Compound; Space group; Case; Theory; Result
TaIr2; Pnma; -; LDA; bulk modulus B0 341 GPa
Pd5PtTe4; C2; -; PBEsol; cell volume per atom 20.8 A^3/atom
CsK3Si2As4; C2/m; -; r2SCAN+rVV10; bulk modulus B0 23 GPa
In6Al6SbAs11; P2221; hydrogen interstitial defect; the study of a defect (r2SCAN+rVV10, against HSE06's band edges); formation energy of the defect with the Fermi level at mid-gap, under growth conditions that favour it 1.67 eV